First-principles data

In-Ga-Zn oxide (amorphous, 3:1:1 metal atomic ratio), O atom (bonded to 2 In and 1 Zn; to 3 In and 1 Zn without the defect; 3.61 Å from the defect) at interstitial H (charge +1; as a hydroxyl; nearest metals In at 2.6 Å, In at 2.7 Å, Zn at 2.9 Å, In at 2.9 Å and In at 3.1 Å)
functional: LAK on r2SCAN geometries
remark: such values missed their lab check; a learned potential made the glass
C_Q (e²qQ/h) of ¹⁷O: 2.38 MHz

ZrOs2 (P63/mmc), r2SCAN structure
functional: PBEsol
ρλ along the a axis at constant λ: 20.1 ×10⁻¹⁶ Ω m²
c-axis ρ₀λ figure of merit in the constant-mean-free-path approximation: 11.4 ×10⁻¹⁶ Ω m²
ρ×λ figure of merit (constant mean free path, from the isotropic average of the conductivity tensor): 16.0 ×10⁻¹⁶ Ω m²